Simulation summary

Formula; Space group; Case; Functional; Remark; Result; experimental value
cerium-doped HfO₂ in the polar Pca2_1 phase, Ce on 6.25% of cation sites; -; coherent with the (111) plane of the polar phase at -3% biaxial strain, in its own most stable orientation, one SQS supercell (Hf₃₀Ce₂O₆₄); HSE06 on r2SCAN+rVV10 geometries; not checked against measurements; computed E_gap (counting any defect levels) 4.16 eV; -
HfO₂ in the tetragonal P42/nmc structure with Ca replacing 3.12% of the cations, charge-balanced by vacancies on 1.56% of the O sites; -; zero pressure, one Hf₃₁CaO₆₃ SQS; HSE06 on r2SCAN+rVV10 geometries; not checked against measurements; computed E_gap (counting any defect levels) 5.88 eV; -
cobalt iodide CoI₂; C2/m, monoclinic; -; RPBE//rev-vdW-DF2; "open d shells are described poorly without a U; on a k-mesh that can miss the band edges"; computed E_gap 0.00 eV; -
wurtzite AlN with Ca on 33.3% of the cation sites and V on 16.7% of the cation sites; -; stress-free, one quasi-random Al24Ca16V8N48 cell; HSE06 on r2SCAN+rVV10 geometries; this method missed its lab check; computed E_gap (counting any defect levels) 1.62 eV; -
Hf₀.₅Zr₀.₅O₂:Sc,Ta (3.12 and 3.12 cat%, respectively) in the monoclinic P21/c phase; -; zero pressure, one Hf₁₅Zr₁₅ScTaO₆₄ SQS; HSE06 on r2SCAN+rVV10 geometries; not checked against measurements; computed E_gap (counting any defect levels) 5.19 eV; -
antipolar orthorhombic (Pbca) ZrO2 with Sn on 3.12% of the cation sites and uncompensated vacancies on 3.12% of the O sites; -; stress-free, one quasi-random Zr31SnO62 cell; PBEsol; not checked against measurements; computed E_gap (counting any defect levels) 1.11 eV; -
monoclinic ZrO₂; -; -; optB88-vdW//rev-vdW-DF2; on a k-mesh that can miss the band edges; computed E_gap 3.65 eV; band gap = 5.83 eV (monoclinic, direct)
wurtzite Al₀.₇₅Sc₀.₂₅N with zirconium substituted on 6.25% of cation sites and a compensating cation-vacancy concentration of 2.08% of cation sites; -; zero pressure, one Al₃₂Sc₁₂Zr₃N₄₈ SQS; HSE06 on r2SCAN+rVV10 geometries; this method missed its lab check; computed E_gap (counting any defect levels) 3.59 eV; -
wurtzite ZnO with 4.17% of the anions replaced by S; -; relaxed lattice, Zn₄₈O₄₆S₂ simulation cell; HSE06; this method missed its lab check; computed E_gap (counting any defect levels) 2.43 eV; -
3-layer stack of MoSi2N4 in AbBcBbA BaAcAaB AbBcBbA stacking; -; stacking listed bottom to top, anions in uppercase; HSE06 on r2SCAN+rVV10 geometries; not checked against measurements; computed E_gap 2.31 eV; -
perovskite compound CaZrO₃; -; (001) layer biaxially strained by -2%, P21/m space group; DD-PBE0 on r2SCAN+rVV10 geometries; not checked against measurements; computed E_gap 6.08 eV; -
titanium-doped Hf₀.₅Zr₀.₅O₂ in the polar Pca2_1 phase, Ti on 12.5% of cation sites; -; zero pressure, one Hf₁₄Zr₁₄Ti₄O₆₄ SQS; HSE06 on r2SCAN+rVV10 geometries; not checked against measurements; computed E_gap (counting any defect levels) 4.60 eV; -
HfO₂ in the antipolar Pbca phase with Sn substituting on 3.12% of cation sites and uncompensated V_O on 1.56% of O sites; -; zero pressure, one Hf₃₁SnO₆₃ SQS; HSE06 on r2SCAN+rVV10 geometries; not checked against measurements; computed E_gap (counting any defect levels) 3.76 eV; -
HfO₂:La,W (12.5 and 6.25 cat%, respectively) in the monoclinic P21/c phase; -; zero pressure, one Hf₂₆La₄W₂O₆₄ SQS; HSE06 on r2SCAN+rVV10 geometries; "not checked against measurements; the monoclinic phase is strongly distorted"; computed E_gap (counting any defect levels) 4.13 eV; -
non-polar Pbcn phase of HfO₂ with 6.25% of the cations replaced by Si; -; coherent with the (001) plane of the polar phase at +3% biaxial strain, in its own most stable orientation, one SQS supercell (Hf₃₀Si₂O₆₄); HSE06 on r2SCAN+rVV10 geometries; not checked against measurements; computed E_gap (counting any defect levels) 6.38 eV; -
HfO₂ in the tetragonal P42/nmc structure with Ca replacing 6.25% of the cations, charge-balanced by vacancies on 3.12% of the O sites; -; coherent with the (111) plane of the polar phase at 0% biaxial strain, in its own most stable orientation, one SQS supercell (Hf₃₀Ca₂O₆₂); HSE06 on r2SCAN+rVV10 geometries; "not checked against measurements; the tetragonal cell is distorted, and is tetragonal only on average"; computed E_gap (counting any defect levels) 5.80 eV; -
GaN, layered hexagonal, buckling suppressed by constraint, Y dopant on 33.3% of cation sites; -; pinned to the wurtzite polymorph's (0001) surface mesh, biaxial in-plane strain of -1%, cation disorder from a single Ga₃₂Y₁₆N₄₈ SQS; r2SCAN; the same calculation in HSE06 missed its lab check; computed E_gap (counting any defect levels) 1.82 eV; -
Al-substituted anatase TiO₂ with 2 Al on the Ti sublattice and 1 vacancy on the O sublattice per 8 f.u.; -; stress-free P1̄ cell, most stable atomic arrangement found; DD-PBE0 on r2SCAN+rVV10 geometries; "not checked against measurements; the anatase cell is partly reconstructed; a lower form of the anatase cell exists"; computed E_gap 4.48 eV; -
van der Waals stack of 5 WSe₂ sheets in the order AbA, BcB, AbA, CaC, AbA; -; stacking listed bottom to top, anions in uppercase; rev-vdW-DF2; not checked against measurements; computed E_gap 1.05 eV; -
Y-doped wurtzite Al₀.₇₅Sc₀.₂₅N with Y on 4.17% of cation sites; -; zero pressure, one Al₃₄Sc₁₂Y₂N₄₈ SQS; HSE06; this method missed its lab check; computed E_gap (counting any defect levels) 4.71 eV; -
perovskite compound SrSnO₃; -; (111) layer biaxially strained by -2%, P21/c space group; DD-PBE0 on r2SCAN+rVV10 geometries; not checked against measurements; computed E_gap 4.45 eV; -
layered hexagonal (held flat) Al0.83Sc0.17N with In on 8.33% of the cation sites; -; stress-free, one quasi-random Al36Sc8In4N48 cell; r2SCAN+rVV10; the same calculation in HSE06 missed its lab check; computed E_gap (counting any defect levels) 2.65 eV; -
perovskite SrTiO₃ with 1 La and 1 Li both substituting for Sr per 8 formula units; -; lowest arrangement found, stress-free, space group Amm2; DD-PBE0 on r2SCAN+rVV10 geometries; not checked against measurements; computed E_gap 3.71 eV; -
tetragonal (P42/nmc) Hf0.5Zr0.5O2 with uncompensated vacancies on 3.12% of the O sites; -; clamped to the polar phase's (111) plane at -2% biaxial strain, in its own lowest orientation, one quasi-random Hf16Zr16O62 cell; HSE06 on r2SCAN+rVV10 geometries; "not checked against measurements; the tetragonal cell is distorted, and is tetragonal only on average; the atoms moved further after the cell was relaxed, which leaves some stress"; computed E_gap (counting any defect levels) 1.87 eV; -